## KAsBr4 [Pnna, #52]
r2SCAN+rVV10 with independent particles and HSE06's gap results
absorption coefficient at 589 nm: 0.00 per μm

## phase III KNO$_3$
DD-r2SCANH results
DD-r²SCANH direct–fundamental gap difference E$_g$,dir − E$_g$: 0.00 eV

## P$_2$S$_6$Zn$_2$ [C2/m]
r2SCAN+rVV10 results
maximum eigenvalue of the hole effective-mass tensor: 5.71 m₀
energy separation to the next band at the valence band maximum: 0.74 eV
closest approach in energy of the next band to the lowest conduction band in the vicinity of the CBM: 1.14 eV
closest approach in energy of the top valence band to the next lower band around the VBM: 0.40 eV
mean in-plane effective mass of holes m$_h$*: 0.53 m₀

## FO$_3$SnTa [Cc]
r2SCAN, static, by perturbation theory results
static Kurtz–Perry coefficient d$_{KP}$: 3.30 pm/V
static SHG d$_{max}$ (parallel polarizations): 6.15 pm/V

## GeNa$_2$Se$_2$ [P2$_1$/m]
r²SCAN results
average volume per atom: 27.4 Å³ per atom

## SrAlSi [P63/mmc]
PBEsol results
average volume per atom: 24.1 Å³ per atom

## CdIn$_2$ [I4/mmm], wavelength: 4000, thickness: 10
r2SCAN, from the optical spectrum results
intraband plasma energy ħω_p: 10.20 eV

## Ga$_5$KO$_{16}$Sn$_8$ [I$\bar{4}$], gap: G0W0, wavelength: 589, thickness: 500
G0W0@r2SCAN results
one-shot GW gap E$_g$ to which the spectrum is adjusted: 4.20 eV

## RhVO4 [I41md]
r²SCAN results
calculated smallest valence-to-conduction band separation at the same k-point: 0.40 eV

## CuNaS [P6$_3$/mmc], gap: HSE06, wavelength: 589, thickness: 500
r2SCAN with spin-orbit coupling, by independent particles and with the shift to HSE06's gap, where absorption reaches 1 per μm results
optical absorption edge (taken at α = 1 μm⁻¹, SOC included): 1.50 eV

## erbium orthotantalate [I41/amd, #141]
PBEsol, Reuss's bound at 300 K results
Reuss-averaged bulk modulus at 300 K (PBEsol): 141 GPa

## Nb$_3$PbS$_6$ [P6$_3$/mcm]
r²SCAN results
volumetric mass density: 5.12 g cm⁻³
ΔE vs. competing phases: -52 meV atom⁻¹
cohesive energy of the solid: 5.22 eV atom⁻¹
N(E$_F$): 0.30 per eV per atom

## AlGaSe$_3$ [Cmc2$_1$]
derived from a calculation of effective masses (r2SCAN on HSE06+D3's structure, without spin-orbit coupling) results
mean intralayer effective mass of holes with the r²SCAN functional: 1.62 m₀

## AsBaBiPt [Cmcm]
r2SCAN+rVV10 results
average volume per atom: 26.5 Å³ per atom

## GeHSr [Cmcm]
r²SCAN results
formation energy from the elements: -0.59 eV atom⁻¹

## ClN$_4$Rb [P$\bar{4}$m2]
the Bethe-Salpeter equation (on r2SCAN's bands) results
Bethe-Salpeter binding energy E$_b$ of the first singlet exciton: 1.991 eV

## LaSiI [P-3m1]
r²SCAN results
volumetric mass density: 5.13 g cm⁻³
ΔE vs. competing phases: -25 meV atom⁻¹
cohesive energy of the solid: 4.56 eV atom⁻¹
N(E$_F$): 0.30 per eV per atom

## Ge$_2$HfMgTe$_6$ [R3]
r2SCAN+rVV10 results
average volume per atom: 31.1 Å³ per atom

## HTa$_2$ [Cm]
rev-vdW-DF2 results
formation energy from the elements: -0.12 eV atom⁻¹
lab value: HTa2 (phase not stated): formation enthalpy -32.6 kJ/mol (single crystal, 298 K)

## Ba$_2$Bi$_2$Zn [Ibam]
r2SCAN+rVV10 results
calculated band gap E$_g$: 0.36 eV

## GeSe$_3$Sr$_2$Te [Ama2]
r²SCAN results
average volume per atom: 31.9 Å³ per atom

## Cd$_2$Mg$_6$Sr [P4/mmm], (112) surface plane
r²SCAN results
work function φ: 3.61 eV

## AgAs$_2$Cd$_4$Rb [R$\bar{3}$m]
PBEsol results
minimum eigenvalue of the electron-phonon resistivity tensor ρ$_e$-ph at 300 K: 8.01 μΩ·cm
resistivity anisotropy ρ$_{max}$/ρ$_{min}$: 76.61
Ziman resistivity ρ$_e$-ph at T = 77 K: 2.56 μΩ·cm
phonon-limited TCR at 300 K: 0.34 % per K
Drude relaxation time at 300 K: 29.1 fs
PBEsol plasma energy: 3.75 eV

## Al$_2$Pd [Fm$\bar{3}$m], wavelength: 633, thickness: 10
PBEsol results
633 nm reflectivity contrast between light polarizations: 0 points